DFT results

formula & space group & method & enthalpy of formation [eV atom⁻¹] \\
\hline
Ga$_{3}$CuK$_{2}$Se$_{6}$ & C2/c, monoclinic & RPBE & -0.78 \\